When BaAsF (Cmcm) (biaxially strained by -2% in the (001) plane) is calculated with SG4 (remark: doubtful), the electronic density of states near the Fermi level (within about 0.2 eV) is 0.154 states/eV per atom.
When Ba2PoTe (P4/mmm) is calculated with r2SCAN, the atomic volume is 45.4 Å^3/atom.
We ran HSE06 on manganese distannide (I4/mcm) and found that its electronic density of states near the Fermi level (within about 0.4 eV) is 0.438 states/eV per atom, its spin polarization P close to the Fermi level is -17.92 % and its largest local spin magnetic moment μ_spin is 4.251 μ_B. In the lab, it shows an ordered moment of 2.36 μB (CuAl2 (C16) type, for Mn, 77 K, neutron diffraction).
We ran r2SCAN+rVV10 on MgSn3O4 (Amm2) (applied [010]–[100] shear of +3%) (remark: without LO-TO splitting) and found that its highest phonon wavenumber at q = 0 (without LO–TO splitting) is 588 cm⁻¹.
We ran r2SCAN+rVV10 on ordered Sn0.5Ge0.5TiO3 (Pm) and found that its theoretical density is 4.626 g/cm3, its average nearest-neighbor distance is 1.859 angstrom, its a-axis lattice constant is 6.182 angstrom, its lattice constant b is 3.583 angstrom, its lattice constant c is 6.740 angstrom and its lattice parameter β (conventional cell) is 112.9 deg.
When LaScS2 (P4/mmm) is calculated with rev-vdW-DF2, the atomic volume is 21.9 Å^3/atom.
We ran HSE06 on GaAgMg2Te4 (I-42m) (remark: without LO-TO splitting) and found that its highest phonon wavenumber at q = 0 (without LO–TO splitting) is 259 cm⁻¹.
We ran HSE06 on Ca2RhSi (Amm2) (remark: doubtful: it includes the strain energy of another functional's geometry) and found that its formation enthalpy is -0.63 eV/atom.
When AlYSc2O6 (R-3) is calculated with PBEsol, the directionally averaged long-wavelength refractive index is 2.065 and the linear birefringence (e-ray index minus o-ray index) is -0.228.
We ran PBEsol on RbLiCd3O4 (Cm) and found that its atomic volume is 15.3 Å^3/atom.
When VHfSi2O7 (C2) (external pressure of 1.5 GPa) is calculated with HSE06, the longest Si bond length in the first coordination shell is 1.632 angstrom and the volumetric strain is -0.911 %.
We ran r2SCAN on ordered Sn0.4Ge0.6S0.4Se0.6 (R3m) (external pressure of 0.5 GPa) (remark: doubtful: the gap is so narrow that the bands may be crossed or inverted) and found that its calculated minimum direct energy gap is 0.368 eV.